Computed values

In3I2Br in P-3m1 was studied in r2SCAN, where its electronic dielectric permittivity ε_el (r2SCAN meta-GGA) equals 7.20.
Within r2SCAN, orthorhombic Cs2LiVS4 in Fddd is found to have an electronic dielectric permittivity ε_el (r2SCAN meta-GGA) of 3.68.
Within r2SCAN, orthorhombic K2ZrP2 in Ibam is found to have an electronic dielectric permittivity ε_el (r2SCAN meta-GGA) of 5.68.
orthorhombic Zn(OH)Br in Pna21 was studied in r2SCAN, where its electronic dielectric permittivity ε_el (r2SCAN meta-GGA) equals 3.10.
Within r2SCAN, cubic Ca3AsBr3 in Pm-3m is found to have an electronic dielectric permittivity ε_el (r2SCAN meta-GGA) of 4.57.
RaBiO2Br in C2/m was studied in r2SCAN, where its electronic dielectric permittivity ε_el (r2SCAN meta-GGA) equals 4.10.
Within r2SCAN, rhombohedral KMg2Zn2P3 in R-3m is found to have an electronic dielectric permittivity ε_el (r2SCAN meta-GGA) of 8.49.
Within r2SCAN, monoclinic KNa(IO3)2 in Pc is found to have an electronic dielectric permittivity ε_el (r2SCAN meta-GGA) of 3.21.
Within r2SCAN, orthorhombic PbLuCuSe3 in Cmcm is found to have an electronic dielectric permittivity ε_el (r2SCAN meta-GGA) of 10.37.
tetragonal LiLuO2 in I41/amd was studied in r2SCAN, where its electronic dielectric permittivity ε_el (r2SCAN meta-GGA) equals 3.65.
Within r2SCAN, orthorhombic CsSb2F7 in Fmm2 is found to have an electronic dielectric permittivity ε_el (r2SCAN meta-GGA) of 2.44.
Within r2SCAN, PbAs2O6 in P-31m is found to have an electronic dielectric permittivity ε_el (r2SCAN meta-GGA) of 4.07.